Simulation summary

LAK + Landauer transport predicts that substitutional Al on Ru sites at the Σ3 (111)[1-10] STGB in CsCl-structured RuAl (solute coverage of 6.49 nm⁻²) (remark: the same calculation in r2SCAN missed its lab check on pure metals' clean boundaries; may not be converged) has an excess specific resistance relative to the clean boundary of 1.49 fΩ m², an area-specific resistance of 3.02 fΩ m², an average reflection probability R of 80.7 % and an areal Landauer conductance of 0.2675 ×10¹⁵ S/m².
PBEsol + Landauer transport gives Ag impurity at the hcp Ru (10-11)[1-210] symmetric tilt GB (substitutional at Ru site, 2.53 solute atoms/nm²) (remark: the same calculation in r2SCAN missed its lab check on pure metals' clean boundaries; may not be converged) an excess specific resistance relative to the clean boundary of 0.182 fΩ m², an area-specific resistance of 0.466 fΩ m², an average reflection probability R of 42.9 % and an areal Landauer conductance of 0.9218 ×10¹⁵ S/m².
r2SCAN + Landauer transport predicts that Mg substituting for Al at the Σ5 (210)[001] symmetric tilt grain boundary in L12 Al3Sc (2.68 solute atoms per nm²) (remark: this method missed its lab check on pure metals' clean boundaries; may not be converged) has an excess specific resistance relative to the clean boundary of 0.26 fΩ m², an area-specific resistance of 1.79 fΩ m², an average reflection probability R of 50.8 % and an areal Landauer conductance of 0.2835 ×10¹⁵ S/m².
LAK + Landauer transport gives the fcc Rh Σ3(111)[1-10] symmetric tilt GB (coherent twin) with F solute (substitutional at Rh site, 1.33 solute atoms/nm²) (remark: the same calculation in r2SCAN missed its lab check on pure metals' clean boundaries; may not be converged) an excess specific resistance relative to the clean boundary of 0.0983 fΩ m², an area-specific resistance of 0.166 fΩ m², an average reflection probability R of 27.0 % and an areal Landauer conductance of 1.633 ×10¹⁵ S/m².